Computed values

1. Ca2CuFeO4 [P4/mmm, #123]: SevenNet-l3i5 (machine-learned potential) second-order elastic constant C44 28.06 GPa
2. Pb2HfTiO6 [P4mm, #99]: MACE-MPA-0 (machine-learned potential) lowest optical phonon frequency at Γ (imaginary shown as negative) 18.24 cm⁻¹